Simulation summary

1. Na₅Os₃O₁₂ (sodium osmium oxide) (P31m): r²SCAN μ_Os 0.11 μB
2. Mn-Co-Rh compound Mn₂CoRh (Imm2): r²SCAN theoretical band-gap energy 0.00 eV
3. RbOs2O8 (P-1): r²SCAN avg. spin mag. moment per Os (own + induced) 0.49 μB
4. CaPt2InSi (P4/nmm): r²SCAN 3p orbital population per Si atom (occupied states) 3.0, normalized first moment of the occupied Si 3p projected density of states about E_F -4.34 eV
5. Sr₂Cu(AsO₄)₂ (C2/m): r²SCAN+U mean-field transition temperature T_MF 39 K, Weiss temperature θ_W -40 K, width of the magnon spectrum 20 meV, maximum spin wave speed c_max 16 km s⁻¹
6. Mg2Ni3Ga (R-3m): r²SCAN mean Mg Bader volume 5.8 Å^3, mean Ni Bader volume 17.7 Å^3, mean Ga Bader volume 16.4 Å^3
7. Mg2CuIn (I4/mmm): r²SCAN spectral extent of optical hyperbolicity 0.00 eV, mean interband ε″ (800–2500 nm) 50
8. Ca-Mg-Ag compound Ca₃Mg₂Ag₄ (C2/m): r²SCAN average Bader charge of Ca 1.36 e, average Bader charge of Mg 1.20 e, average Bader charge of Ag -1.62 e
9. monoclinic GeAs: r²SCAN + spin-orbit coupling spin splitting of the valence band 0.00 meV, valence-band spin-splitting coefficient α 0.00 eV Å, conduction-band spin splitting Δ_c 0.00 meV, conduction-band spin-splitting coefficient α 0.00 eV Å
10. Mg₂FeSbO₆ (R3): r²SCAN+U energy separation to the next valence band of the same spin 0.02 eV
11. CdGe₂O₅ (P-1): r²SCAN effective mass of electrons 0.27 mₑ
12. Sc₆Ga₅Sb (scandium gallium antimonide) (Cmmm): r²SCAN worst-axis ρ_0λ 15.2 ×10⁻¹⁶ Ω m²